First-principles data

rigid-ion Morse (force field) predicts that Ba2ZrTiO6 (Pmm2) has an energy relative to the P4/mmm phase of 0.00 meV/atom.